Computed values

## hexagonal La2O3 (space group P-3m1), Y on La's site, charge -1, spin 1/2, about Cs symmetry, nucleus: La with 7 O at 2.37 to 2.90 Å, 3.73 Å from the atom with the most spin, mean of 2 alike
PBEsol on HSE06 geometries results
remark: hardly checked against measurements for such a metal; the defect's images may have set the spin's place; the orbital term is left out, and may be large; the isotropic part lacks core polarization
¹³⁹La isotropic hyperfine coupling constant: -2.05 MHz
axial component T of the ¹³⁹La A-tensor (A∥ = a_iso + 2T): 4.09 MHz